At the r²SCAN level, a monoclinic AlNd2N3(021) slab (C2/c, monoclinic) shows an E_surf of 1.55 J/m². At the r2SCAN+rVV10 level, a cubic TaPdBaRbO6(100) slab (F-43m, cubic) (remark: may be polar) shows an E_surf of 1.25 J/m². According to r²SCAN, the (411) surface of Mg17Cd12 (I-43m) has an E_surf of 0.62 J/m². According to r²SCAN, the (01-15) surface of Ni9Pt7 (R-3m) has an E_surf of 2.03 J/m². At the r²SCAN level, a tetragonal Ga4CuV2(110) slab (P4/mbm, tetragonal) shows an E_surf of 1.59 J/m². According to r²SCAN, a hexagonal Y2CSe(10-11) slab (P63/mmc, hexagonal) has an E_surf of 1.28 J/m². According to r²SCAN, an orthorhombic Au2Cu6Pd4Y(110) slab (Immm, orthorhombic) has an E_surf of 1.44 J/m². At the r2SCAN+rVV10 level, a triclinic MoPb12KS14(013) slab (P1, triclinic) shows an E_surf of 0.42 J/m². At the r²SCAN level, the (001) surface of TaRhPt (Pnma) shows an E_surf of 2.20 J/m². At the r²SCAN level, the (112) surface of KZr2N3 (I4/mmm) shows an E_surf of 1.56 J/m². According to r²SCAN, a rhombohedral Be4Ti9C9(10-14) slab (R-3m, rhombohedral) has an E_surf of 2.91 J/m². At the r²SCAN level, a triclinic TlGa9O10H10F20(001) slab (P-1, triclinic) shows an E_surf of 0.73 J/m².